* RbTbP4O12 [P21/c, #14]: r2SCAN hole band mass in a direction inclined at 7° to [100] 21 m_0, hole effective mass along b 34 m_0
* La4GaSi3 [Pmm2]: r2SCAN modulus of rigidity 42.1 GPa, E-modulus 104 GPa, Poisson's ratio σ 0.23, D_calc 5.55 g/cm3, bulk modulus under hydrostatic loading 64.1 GPa, universal anisotropy index A^U 0.39
* HoErGeBr2 [P3m1, #156]: HSE06 (remark: 4f levels left out) calculated Eg (direct) 0.92 eV
* SrNiPuO6 [C2/c, #15]: r2SCAN+U average Sr Bader charge 1.71 e, average Ni Bader charge 1.46 e, average Pu Bader charge 2.74 e, average O Bader charge -0.99 e
* LuPdAs [P-62m, #189]: r2SCAN average Lu Bader charge 1.70 e, average Pd Bader charge -0.60 e, average As Bader charge -1.10 e
* LaCe2PbSn6 [Cmmm, #65]: r2SCAN lanthanum 5d occupation number per atom 2.4, occupied La 5d band center relative to the Fermi level -2.72 eV, lanthanum 4f occupation number per atom 0.2, occupied La 4f band center relative to the Fermi level -1.13 eV, cerium 5d occupation number per atom 2.3, occupied Ce 5d band center relative to the Fermi level -2.25 eV
* Ca10(O2)(PO4)6 [P-3, #147]: r2SCAN conduction-band effective mass 2.00 m_0
* NaYbAs2O7 [C2, #5]: r2SCAN shortest As–O distance 1.66 Å, shortest Yb–O distance 2.18 Å, shortest Na–O distance 2.32 Å
* ScHfIrPd [F-43m, #216]: r2SCAN unscreened Drude plasma energy 4.99 eV, lowest plasmon energy 12.71 eV, plasmonic figure of merit −ε′/ε″ at 633 nm 0.67, solar energy absorption of an opaque layer 42 %, daylight transmission at 10 nm thickness 50 %, average imaginary part of the interband relative permittivity (800–2500 nm) 34
* BaAu5 [R32]: r2SCAN Drude plasma frequency 4.09 eV, rms band velocity at the Fermi level 7.39 ×10⁵ m/s, bulk resistivity × electron mean free path 22.0 ×10⁻¹⁶ Ω m², ħω_p,min 3.75 eV, maximum plasma frequency 4.70 eV, figure of merit ρλ along the optimal transport axis 16.6 ×10⁻¹⁶ Ω m²
* CsAlF4·2H2O [C2/c, #15]: r2SCAN modulus of rigidity 12.6 GPa, E-modulus 33.6 GPa, Poisson's ratio σ 0.33, D_calc 3.20 g/cm3, bulk modulus under hydrostatic loading 31.3 GPa, universal anisotropy index A^U 1.4
* KBeMnSe3 [Cmcm]: r2SCAN average volume per atom 23.0 A^3/atom